When neutral oxygen in an interstitial position (Oᵢ) in hexagonal Mo1 Te4 V1 in P-6m2, no. 187 (supercell of 24 atoms) is calculated with rev-vdW-DF2, the largest displacement magnitude among host-lattice atoms is 0.123 Å.
We ran PW91 on monoclinic ordered Zr₀.₅Ti₀.₅Si (010) in P2₁/m, no. 11 (film thickness 5.5 Å) and found that its E_vac − EF is 3.9 eV.
We ran DFT-PBE on a neutral Ti-on-Zr antisite in ZrTi3Si3Ge in Pm (32-atom cell) and found that its average DOS within approximately ±0.4 eV of the Fermi level is 0.428 states/eV per atom.
We ran PET-OMat-S+D3(BJ) (machine-learned potential) on a two-dimensional (2D) nanosheet of monoclinic ordered Sb₂Se₀.₅Te₂.₅ in P2/m, no. 10 (1L) and found that its cleavage energy Ecl is 0.4 J/m2.
When Si substituting for As (site 2 of 3) in Ga4As3Sb in R3m (1 in 12) is calculated with PET-MAD-S 1.6 (machine-learned potential), the energy of substitution is 1.1 eV.
We ran DFT (LDA) on the (0001) surface of hexagonal Gd2O3 in P-3m1 (11.5 Å film) and found that its highest spin moment of any atom is 6.777 μB.
We ran r2SCAN+rVV10 on trigonal Co2 Ni1 Si6 (11-20) in P-3m1, no. 164 (film thickness 5.6 Å) and found that its E_vac − EF is 5.0 eV.
We ran SevenNet-l3i5 (machine-learned potential) on neutral antisite selenium on the sulfur sublattice (SeS) (site 2 of 4) in rhombohedral Be2 S4 Se1 Zn3 in R3m, no. 160 (40-atom simulation cell, with respect to the elemental phases) and found that its ΔEf is 0.5 eV.